Simulation summary

CH₃OH(a) → CH₃(a) + OH(a), NiAl(110), Al/Ni termination | harmonic transition-state theory on optB88-vdW//rev-vdW-DF2 (remark: the same calculation in rev-vdW-DF2 missed its lab check on barriers; a structure isn't fully relaxed) | log10 of the forward rate constant in s⁻¹ at 200 °C 2.2 | log10 of the forward rate constant in s⁻¹ at 300 °C 4.3 | log10 of the forward rate constant in s⁻¹ at 400 °C 5.8 | log10 of the backward rate constant in site⁻¹ s⁻¹ at 300 °C and unit coverages 0.4 | log10 of the probability of reaction per surface impingement from the gas at 300 °C -5.5
OH adsorbed on amorphous InGaZnO4 with 6.9 OH per nm², coverage 0.86 per nm², intact | HSE06-D3//r2SCAN+rVV10 (remark: not checked against measurements; one small patch, and a learned potential made the glass; the surface is metastable, as it has a lower form) | E_ads (negative for stable adsorption) -1.00 eV
TiSi2 (Cmcm), randomly placed Si atoms on Ti sites, 12.1 per 100 lattice sites, or 36% of the Ti sites | PBEsol (remark: the lattice partly rebuilt itself on relaxing; not fully relaxed) | closest Ti···Ti contact 3.17 angstrom | d_min(Ti–Si) 2.46 angstrom | closest Si···Si contact 2.28 angstrom
Cu3Au-type PtCu₃, (001) top surface, current in that plane and perpendicular to [100], single crystal with fully diffuse surfaces | r2SCAN + a Boltzmann size-effect model (remark: not checked against measurements; its bulk resistivity comes from a calculation that missed its lab check) | thin-film resistivity at 295 K and 5 nm thickness 9.15 micro-ohm cm | thin-film resistivity at 295 K and 10 nm thickness 6.49 micro-ohm cm | thin-film resistivity at 295 K and 20 nm thickness 4.92 micro-ohm cm
gas-phase reaction Co(EtCp)2 → Co + [CH3][CH2][C]1[CH][CH][CH]([CH]2[CH][CH][CH][C]2[CH2][CH3])[CH]1 | optB88-vdW//PBE0-D3(BJ) (remark: the same calculation in ωB97M-V missed its lab check on main-group barriers; the saddle lies below the separated products; a ground state's spin is unsure; a bond opens before this saddle, over an unknown barrier; the products need a change of spin) | enthalpy of activation at 298 K for a single step 252.7 kJ mol⁻¹
a 2-atom Bi cluster on graphene, lowest form found, unreacted with the surface | PBEsol (remark: the same calculation in r2SCAN+rVV10 missed its lab check) | per-atom dissociation energy of the supported cluster into isolated adatoms 1.54 eV | E_(N−1) + E_1 − E_N (adsorbed clusters and isolated adatom) 3.09 eV | cohesive energy per atom of the adsorbed cluster, including its bonding to the surface, vs. free atoms (positive = bound) 1.58 eV
surface decomposition of WO₂Cl₂* to WOCl₂* + O* on the Si termination of tetragonal-phase WSi₂(112) | harmonic transition-state theory on RPBE//rev-vdW-DF2 (remark: an earlier saddle may be higher; it probably has a faster way to split) | log10 of the forward rate constant in s⁻¹ at 200 °C 0.4 | log10 of the forward rate constant in s⁻¹ at 300 °C 2.6 | log10 of the forward rate constant in s⁻¹ at 400 °C 4.1 | log10 of the probability of reaction per surface impingement from the gas at 300 °C -3.4
clean RuAl(110) with adsorbed AlCl₃, coverage 1.00 per nm², intact | r2SCAN+rVV10 (remark: at best metastable, as a reacted form is lower in r2SCAN+rVV10) | work function change upon adsorption 0.32 eV
aniline adsorbed on Si(100)-(2×1), with one NH2 and one H on each dimer, and every NH2 on the same side of the row, coverage 0.85 per nm², intact | RPBE-D3//r2SCAN+rVV10 (remark: not checked against measurements) | E_ads (negative for stable adsorption) -0.67 eV
MgCl₂ surface with (101̄4) orientation, reaction Mg* + 2 Cl* + 2 iPrOH(g) → Mg vacancy + Mg(OiPr)2(g) + 2 HCl(g) at a top Mg atom (originally bonded to 5 Cl), 1.56 nm² cell | RPBE//r2SCAN+rVV10 (remark: r2SCAN+rVV10 missed its lab check on which materials etch) | energy of the overall reaction per atom removed 3.77 eV
bare anatase TiO₂(101) after chlorine-for-oxygen substitution (2.6 O nm⁻² replaced, Cl:O exchange ratio 2:1), removal of one surface atom as TiCl4(g), 1.16 nm² cell | r2SCAN+rVV10 (remark: not checked against measurements; an upper bound) | E_removal (easiest site found, any ligands from the surface) 6.22 eV
Cu_i in amorphous Ni₅₀Zr₅₀, relaxed from the largest voids, mean over sites | r2SCAN (remark: this method missed its lab check; a learned potential made the glass; single hops understate the barrier to diffusion) | activation energy of the lowest-barrier elementary jump 0.72 eV
Si3Ge (P-4m2) with Sb on 3.12% of the Ge sites (3.8×10²⁰ cm⁻³), ordered alloy, periodic array of neutral dopants, at the undoped r2SCAN lattice, no spin-orbit coupling | LAK on r2SCAN geometries (remark: the same calculation in HSE06 missed its lab check) | calculated E_g(doped) − E_g(undoped), taken between host-like band edges -0.050 eV
amorphous phase of In-Ga-Zn-O with 1:3:2 cation stoichiometry, O atom (bonded to 1 In, 1 Ga and 1 Zn; 3.39 Å from the defect) at interstitial H (charge +1; as a hydroxyl; nearest metals Ga at 2.4 Å, Zn at 2.6 Å, In at 2.6 Å, Ga at 2.7 Å and Zn at 2.9 Å) | HSE06 on r2SCAN geometries (remark: such values missed their lab check; a learned potential made the glass) | nuclear quadrupole coupling constant C_Q of ¹⁷O 6.45 MHz
nitrogen substituting for oxygen in amorphous indium gallium zinc oxide (In:Ga:Zn = 5:1:3), at an O site originally bonded to Zn at 1.99 Å, In at 2.05 Å, In at 2.09 Å | DD-PBE0 (remark: a learned potential made the glass; not checked against measurements, and a related check on crystals missed; one site in one model) | reaction energy for filling the oxygen vacancy with ½N₂ (charge state 0 → -1, Fermi level at the CBM, negative if favorable) 1.56 eV | reaction energy for filling the oxygen vacancy with ½N₂ (charge state +2 → -1, Fermi level at the CBM, negative if favorable) 0.88 eV
Ni2Si (Pnma), O trapped at a vacancy of Si, O next to 1 Si and 4 Ni, including the vacancy's formation, O taken from O2 gas, removed Si referred to the pure element | r2SCAN (remark: not checked against measurements) | solution energy E_sol excluding zero-point energy 1.39 eV | heat of solution with zero-point correction 1.43 eV
atomic H adsorbed on TiN(111), with a full layer of O in the places of the next N, and H on one O in three, coverage 1.08 per nm² | r2SCAN+rVV10 (remark: an idealized termination; at best metastable, as a reacted form is lower in r2SCAN+rVV10) | shortest bond length between an H atom of the adsorbate and an O atom of the surface 0.96 angstrom
the reaction CH2OH* → CHOH* + H* on Al/Sc-terminated Al3Sc(111) | optB88-vdW//rev-vdW-DF2 (remark: not checked against measurements) | ΔE of reaction with adsorbates at infinite separation -0.13 eV
bare wurtzite ZnO(10-10), reaction ZnCl2* + CO(g) → ZnCl2(CO)* at a top Zn atom (originally bonded to 3 O), 1.34 nm² cell | rev-vdW-DF2//r2SCAN+rVV10 (remark: not checked against measurements; a state may be metastable) | ligand uptake energy (negative = exothermic) -0.25 eV
intermediate in the aqueous oxidation of the Ge-Ge bond of GeH(GeH3)F-GeH3 (a cluster model of germanium) by HO2⁻, 3 further explicit waters, etchant at 1 mol/L, multistep oxidation; at this point: adduct | ωB97M-V/SMD//B3LYP-D4 | Wiberg bond index of the Ge–Ge bond to the leaving group 0.96 | IAO net charge q(Ge) of the central atom 0.59 e | leaving-germanium IAO charge 0.26 e | WBI of the newly formed Ge–O bond 0.45
wz-CoO(0001) with 5.7 bridging OH nm⁻², as a model of the native oxide on cobalt, reaction MoOF4 → MoOF3* + F*, 1.40 nm² cell, gas at 10 Pa | transition-state theory on optB88-vdW//r2SCAN+rVV10 (remark: r2SCAN+rVV10 missed its lab check on sticking probabilities; a higher saddle may lie on the way; includes a rearrangement of the surface; other bonds change too; this method nearly closes the oxide's gap) | E_a(from adsorbed state, 250 °C) in the Arrhenius rate law 0.66 eV | decadic logarithm of the rate coefficient in s⁻¹ for reaction out of the adsorbed state at 250 °C 6.6 | log10(r_fwd / s⁻¹) per site at 250 °C, reverse reaction neglected 4.2
gas-phase ion-pair formation e⁻ + CrO2HEt → CrO2Et⁺ + H⁻ + e⁻ | PBE0-D3(BJ)//ωB97X-D3(BJ) (remark: not checked against measurements) | thermodynamic threshold energy at 0 K 10.58 eV
hexagonal GeO₂, Ge-site Zn (Zn_Ge) | HSE06 (remark: the host's gap may be too narrow) | (−1/−2) level relative to the valence band maximum 3.00 eV | (−1/−2) level's depth below the conduction band minimum 2.85 eV
ZrO₂ (polar orthorhombic, No. 29) doped with Ca and Mo on 3.12% and 3.12% of the cation sites respectively, stress-free, one quasi-random Zr30CaMoO64 cell, single domain, axis 1 the long one and 3 along the polarization as counted from fluorite | HSE06 (remark: not checked against measurements) | stiffness coefficient C44 81 GPa | stiffness coefficient C55 61 GPa | stiffness coefficient C66 102 GPa
gaseous HfCl4(PMe3), name: tetrachloro(trimethylphosphine)hafnium | ωB97M-V//ωB97X-D3(BJ) (remark: not checked against measurements) | first vertical ionization energy 9.51 eV | adiabatic ionization potential 8.47 eV | vertical electron affinity 0.46 eV | adiabatic electron affinity 0.88 eV | vertical detachment energy (VDE) of the anion 1.55 eV
two-atom system of uncharged O and In in free space, lowest electronic state found, positive if the In end is positive | scalar-relativistic r2SCAN | electric dipole moment μ(r = 0.2 Å) -0.86 D | electric dipole moment μ(r = 0.25 Å) -1.71 D | electric dipole moment μ(r = 0.3 Å) -1.95 D | electric dipole moment μ(r = 0.35 Å) -2.26 D | electric dipole moment μ(r = 0.4 Å) -2.74 D | electric dipole moment μ(r = 0.45 Å) -2.08 D
gas-phase reaction SbBr₂(NH₂)⁻ → SbBr₂ + NH₂⁻ | ωB97M-V//ωB97X-D3(BJ) (remark: not checked against measurements) | dissociation energy D_0 3.93 eV
Ru (P6₃/mmc, No. 194), self-supporting film (orientation (112̄0), thickness 0.68 nm), 5 atomic layers | PBEsol on rescaled r2SCAN geometries (remark: functionals differ widely on its moments) | maximum magnetic moment per atomic site 0.00 Bohr magnetons
fluorinated (111) surface of cubic bixbyite Y₂O₃, 3.1 F atoms/nm², reaction Y* + 3 F* + Sn(acac)2(g) → Y vacancy + YF2(acac)(g) + SnF(acac)(g) at a top Y atom (originally bonded to 3 O and 3 F), 1.94 nm² cell | ωB97M-V//r2SCAN+rVV10 (remark: r2SCAN+rVV10 missed its lab check on which materials etch) | energy of the overall reaction per atom removed 7.98 eV
dissociation of TeCl₂⁻ into TeCl⁻ and Cl in the gas phase | ωB97M-V//ωB97X-D3(BJ) (remark: not checked against measurements) | dissociation energy D_0 2.89 eV
bare Mo(110) surface, reaction C4H10O3P* + H2O → BuPO3H2 + OH* at a full inhibitor layer of butylphosphonic acid (bound by BuPO3H2 → PC4H10O3* + ½ H2; 5.9 per nm²), 1.54 nm² cell | optB88-vdW//r2SCAN+rVV10 (remark: r2SCAN+rVV10 missed its lab check on layers' densities and losses) | ΔE, separated reactants → adsorbed products 0.56 eV | net reaction energy with reactants and products at infinite separation 0.74 eV | ΔE_r for non-interacting reactants going to non-interacting products, with the surface annealed 0.40 eV | product desorption energy 0.18 eV
CuAu-I ordered In₀.₅Ga₀.₅As (P4̄m2, No. 115), H–vacancy complex (Hᵢ–V_In), an ordered alloy, in its lowest form at each charge | r2SCAN (remark: not checked against measurements) | lowest principal value of the elastic dipole tensor for q = -2, E_F = E_VBM (positive = expansive) -10.7 eV | intermediate principal value of the elastic dipole tensor (positive = expansive) for charge state -2, Fermi level at the VBM -8.8 eV | largest elastic dipole eigenvalue at charge -2, Fermi energy at the valence-band maximum (positive if the lattice expands) -2.3 eV